First-principles data

B-doped 4H-SiC (P6₃mc, 1.0×10²¹ cm⁻³, 2.08% of Si sites substituted), periodic array of neutral dopants, site beside 4 C (hexagonal), at the undoped r2SCAN lattice, site symmetry 3m, no spin-orbit coupling; LAK on r²SCAN geometries (remark: the same calculation in HSE06 missed its lab check; another form is close in energy, and other methods may prefer it); m_opt,c of the pristine host under rigid-band hole doping to the same carrier concentration: 0.988 m_0; conductivity effective mass perpendicular to c for the undoped host with rigid bands at the same hole concentration: 1.11 m_0
zirconium boride in P6/mmm, AlB2-type structure, in shear on (10-10) along [-12-10], other stresses relaxed; r2SCAN; strain normal to the shear plane at 1.4% shear strain: 0.0 %; strain normal to the shear plane at 3.5% shear strain: 0.1 %; strain normal to the shear plane at 7% shear strain: 0.3 %; strain normal to the shear plane at 10.5% shear strain: 0.6 %; strain normal to the shear plane at 14% shear strain: 1.1 %; strain normal to the shear plane at 17.5% shear strain: 1.7 %
periclase (magnesium monoxide), H_i, charge -1, no free-carrier scattering; r²SCAN + T-matrix and Boltzmann transport (remark: this method missed its lab check on dopants that give free carriers; the defect's scattering is probably a little low); defect concentration at which κ_latt(300 K) is 10% below its defect-free value: 2.9e+19 cm⁻³; defect concentration at which κ_latt(300 K) is 50% below its defect-free value: 4.2e+20 cm⁻³
an isolated pair of neutral Cs and W atoms, lowest electronic state found; scalar-relativistic r²SCAN; HOMO energy at 0.9 Å: -4.00 eV; HOMO energy at 1 Å: -3.98 eV; HOMO energy at 1.1 Å: -3.96 eV; HOMO energy at 1.2 Å: -4.26 eV; HOMO energy at 1.3 Å: -4.44 eV; HOMO energy at 1.4 Å: -4.33 eV
uncovered, distorted (100) face of TaN in its cubic phase, surface Ta atom (bonded to 5 N, and to Br of the adsorbate; 0.5 Å below the adsorbate-free surface's top heavy atom) beside reacted HBr (split into Br (on Ta) and H (on Ta)), coverage 0.65 per nm²; r²SCAN on r²SCAN+rVV10 geometries (remark: the thin slab distorts; the surface is metastable, as it has a lower form; other products may be lower); ground-state q_Bader(Ta): 1.95 e; Bader charge on Ta in the core-hole state, including the charge of the hole: 1.45 e
a free-standing (010) film of 6 cation layers cut from monoclinic (P21/c) ZrO2, with 4 H2O taken up on each face per 27 Å² cell; r²SCAN+rVV10 (remark: not checked against measurements); surface stress along the 5.13 Å cell edge (tensile positive): -0.38 N/m; tension-positive surface stress at right angles to the cell's 5.13 Å side: -1.17 N/m; surface shear stress magnitude along the 5.13 Å cell vector: 0.22 N/m
Al3Zr in Pm-3m, Al on Zr's site paired with one Zr vacancy; RPBE (remark: not checked against measurements); complex binding energy (Zr vacancy and Al on Zr's site, positive = bound): -0.08 eV
CNH(a) → CN(a) + H(a) on NiSi(111)-Ni/Si; harmonic transition-state theory on optB88-vdW//rev-vdW-DF2 (remark: the same calculation in rev-vdW-DF2 missed its lab check on barriers); log10 of the forward rate coefficient in s⁻¹ at 200 °C: 2.3; log10 of the forward rate coefficient in s⁻¹ at 300 °C: 4.2; log10 of the forward rate coefficient in s⁻¹ at 400 °C: 5.5; log10 of the reverse rate coefficient in s⁻¹ per surface site at 300 °C, for unit coverages of the reacting species: -0.1
NiCuSb2 in P-3m1; r²SCAN + SOC (remark: not checked against measurements); λ: 0.299; transport electron-phonon coupling constant λtr along a: 0.309; transport EPC constant λtr (c axis): 0.321; ωln (log-averaged phonon frequency): 12.8 meV
aqueous conversion of [Cu(C5H5N)(H2O)2]⁺ (distorted T-shaped, singlet, ligand bound by 1 ring N) to [Cu(C5H5N)(H2O)]⁺ (linear, singlet, ligand bound by 1 ring N), balanced by liquid water; ligand, in any protonation state: pyridine; r²SCAN-D4/SMD//B3LYP-D4 with no outer waters (remark: not checked against measurements); ΔG° at 25 °C: 1.0 kJ mol⁻¹
dissociative ionization of gaseous TaCl4(OH) to TaCl4⁺ + OH + 2e⁻ by electron impact; ωB97M-V//ωB97X-D3(BJ) (remark: not checked against measurements); thermochemical threshold at 0 K: 11.54 eV
SiH2Cl2 on Si-terminated RhSi(011) in the MnP structure, indexed with b < a < c; detailed balance with unit sticking on rev-vdW-DF2 (remark: this method missed its lab check on binding energies; some starts fell apart, so it may be short-lived); log10 of the thermal desorption rate constant k_des in s⁻¹ at 200 °C: 11.2; log10 of the thermal desorption rate constant k_des in s⁻¹ at 300 °C: 11.9; log10 of the thermal desorption rate constant k_des in s⁻¹ at 400 °C: 12.3
an interstitial N2 molecule in amorphous In-Ga-Zn oxide (In:Ga:Zn = 1:1:4), charge 0, as an N2 molecule, with N bonded to no metal, and N bonded to no metal; r2SCAN (remark: a learned potential made the glass); d_N–N: 1.096 angstrom; highest local vibrational mode frequency of the defect (harmonic, frozen host): 2368 cm⁻¹; average Bader charge of those N atoms: -0.04 e
wurtzite gallium mononitride in P63mc, interstitial Ta diffusion, path: the lowest for long-range travel within one plane, charge +2; HSE06 (remark: a rival form or path lies close; the supercell may bias an open shell's anisotropy; not checked against measurements); strain derivative of the migration barrier for biaxial strain in the (001) plane (tensile positive): -101 meV/%; lower limit over orientations of the slope of hopping barrier versus tensile strain, uniaxial loading along [100]: -92 meV/%; maximum strain derivative of the migration barrier over orientations, uniaxial stress along [100] (tensile strain positive): 68 meV/%
NH3 adsorbed on hydroxylated α-Al2O3(1-102), with 4.1 terminal OH and 4.1 bridging OH per nm², coverage 0.82 per nm², intact; rev-vdW-DF2//r²SCAN+rVV10 (remark: not checked against measurements); adsorbate binding energy Eb (more negative = stronger binding): -1.79 eV
O2/H/Si0.5Ge0.5(100)-(2×1) with 1 ML H, i.e. one H per surface dimer atom, coverage 0.82 per nm², intact; r²SCAN+rVV10 (remark: not checked against measurements; one random arrangement of the alloy; at best metastable, as a reacted form is lower in r2SCAN+rVV10; a bond of the surface opens); adsorbate binding energy Eb (more negative = stronger binding): -0.20 eV
wet-chemical scission of the zirconium silicate model compound Si(OH)3–OZr(OH)3 at its Si–O linkage by F⁻ in aqueous medium, 3 further explicit waters, etchant at 1 mol/L, associative path; ωB97M-V/C-PCM//B3LYP-D4 (remark: this method missed its lab check; the metal has fewer neighbors than in many solids, so may react far more easily than its film; the metal may hold too few waters; forms with a further bridge, which can be much lower, were left out); overall free-energy barrier ΔG‡ (25 °C, largest climb from the reactants or any earlier minimum): 73.6 kJ mol⁻¹; log10 of the Eyring rate constant per bond (s⁻¹) at 25 °C and 1 M etchant: -0.1
the aqueous cleavage of the Si-C bond of Si(NH2)3-CH2SiH3 (a cluster model of SiCN) by water, 3 further explicit waters, in pure water, associative path; B3LYP-D4/C-PCM (remark: this method missed its lab check; probably overstates the barrier, as another protonated group would leave first); Gibbs free energy increase at 25 °C between the two points that define the ωB97M-V barrier: 153.0 kJ mol⁻¹
an O vacancy with 2 La in place of 2 Hf beside it near the interface of amorphous HfO2 on amorphous InGaZn4O7, 0.2 Å into the amorphous HfO2 from interface 1; HSE06 (remark: one site in one model); net spin moment of the cell at charge 0: 0.00 μB
O_i in a-In-Ga-O (In:Ga = 2:1), at a site where it rests at charge 0 as a peroxide ion, with O bonded to In at 2.10 Å, In at 2.12 Å, and O bonded to In at 2.27 Å, In at 2.33 Å, Fermi level at the conduction band minimum, against ½O2; r2SCAN (remark: a learned potential made the glass; not checked against measurements, and a related check on crystals missed; a single hole may be bound too weakly; one site in one model); energy required to form the defect in charge state -1: 0.68 eV
dehydrated a-SiO2 (1.4 free OH nm⁻², strained and exposed Si), reaction O-H* + SnCl4 → O-SnCl3* + HCl, 1.45 nm² cell; HSE06-D3(BJ)//r²SCAN+rVV10 (remark: not checked against measurements; one patch of a glass that a learned potential made; the slab has a lower form); energy of the adsorbed products relative to the separated reactants: -0.28 eV; energy of the separated products relative to the separated reactants: 0.05 eV; desorption energy E_des of the gas-phase product: 0.33 eV
Pt(MeCp)Me3 adsorbed on β-Si3N4(0001) with 6.0 F and 6.0 NH per nm², coverage 0.67 per nm², intact; RPBE-D3//r²SCAN+rVV10 (remark: not checked against measurements); adsorbate binding energy Eb (more negative = stronger binding): -0.58 eV
amorphous indium-gallium oxide (3:1 In:Ga), O atom (bonded to 4 In; 2.64 Å from the defect) at an O vacancy holding one H (charge +1; as H on metal; the missing O was bonded to 3 In and 1 Ga; nearest metals In at 2.0 Å, In at 2.2 Å, In at 2.3 Å, Ga at 2.9 Å and In at 3.7 Å); HSE06 on r²SCAN geometries (remark: such values missed their lab check; a learned potential made the glass); nuclear quadrupole coupling constant C_Q of ¹⁷O: -2.65 MHz
regular N atom near the interface of nitrided SiO2 on the polar faces of 4H-SiC, 1.1 Å into the amorphous SiO2 from interface 1, the Si face, (0001), of 4H-SiC against nitrided SiO2, total charge +1, reaction: H in a bond of the channel → H on the interface's N; r²SCAN + harmonic transition-state theory (remark: one path at one site in one model; only H's modes are counted; no tunnelling; not checked against measurements); forward H/D kinetic isotope effect at 125 °C: 2.7; forward H/D kinetic isotope effect at 400 °C: 1.9
cyclo[C(CHCH3)CHCHCHCH] adsorbed on Ni(111); rev-vdW-DF2 (remark: this method missed its lab check); adsorption energy ΔE_ads (exothermic negative): -2.83 eV; energy of formation from CH4(g) and H2(g): 5.45 eV
gas-phase dissociative ionization e⁻ + GaMe(OSiH3) → GaMe⁺ + SiH3O + 2 e⁻; PBE0-D3(BJ)//ωB97X-D3(BJ) (remark: not checked against measurements); thermochemical threshold at 0 K: 10.81 eV
RuAl in Pm-3m, step along [1-11] on the (110) surface, unreconstructed, one layer high, from the vicinal (6 5 -1) surface with terraces 13.4 Å wide; r²SCAN+rVV10 on rescaled PBEsol geometries (remark: run without spin, though a magnetic state lies lower; such dipoles came out smaller than the few measured ones); dipole moment per step-edge period μ_step (positive for a work function decrease): 0.081 D
cleavage of IrH(PF3)2* into IrH(PF3)* and PF3* on IrSi(011) terminated by Si (axis convention b < a < c); rev-vdW-DF2; transition-state Ir–P bond length for the bond being broken: 3.12 angstrom; ν_imag of the transition state (magnitude, slab frozen): 73 cm⁻¹; transition-state net Bader charge of the adsorbate: -0.64 e; ΔE_ZPE‡ for the forward reaction: -0.03 eV
the reaction HCHO* → CH2* + O* on Pt(111); optB88-vdW//rev-vdW-DF2 (remark: the same calculation in rev-vdW-DF2 missed its lab check); forward barrier Ea,fwd, referenced to the adsorbed reactant: 1.49 eV; ETS relative to the gas-phase reactant: 0.82 eV
a free-standing (001) film of 6 cation layers cut from polar orthorhombic (Pca21) HfO2, polar axis c, with 1 × (O replaced by N on the positive face and O replaced by F on the negative face) per 26 Å² cell; one-shot HSE06 on r²SCAN+rVV10 orbitals and geometries (remark: not checked against measurements; rough, as the bare film leaves this phase); energy change from the bare film (per pair of charges put on the faces, taking up HF and NH3 and giving off H2O, negative if favorable): 2.719 eV
bare Ru(0001) versus amorphous Si3N4 with 4.3 NH2 and 4.3 NH per nm², initial uptake of bis(ethylcyclopentadienyl)ruthenium after the inhibitor hexafluoroacetylacetone (enol) (100 Pa; a layer with a one-molecule gap in each cell wherever it stays), precursor at 10 Pa; transition-state theory on optB88-vdW//r²SCAN+rVV10 (no better than guessing on published processes) (remark: r2SCAN+rVV10 missed its lab check on sticking probabilities; first steps on ideal surfaces, not a film's selectivity; one patch of a glass that a learned potential made; the slab has a lower form; this approach missed its lab check on selectivity; uptake on Ru(0001) may be too high); log10 uptake rate on Ru(0001) minus log10 uptake rate on Si3N4 at 250 °C: 15.4; log10 uptake rate on Ru(0001) minus log10 uptake rate on Si3N4 at 350 °C: 13.5
free-standing fluorite (Fm-3m) CeO2(110) slab with 8 cation layers, with 4 H2O taken up on each face per 42 Å² cell; one-shot HSE06 on r²SCAN+rVV10 orbitals and geometries (remark: not checked against measurements; sensitive to the arrangement of H; the k-mesh can miss a band edge); ionisation potential averaged over the two faces: 7.20 eV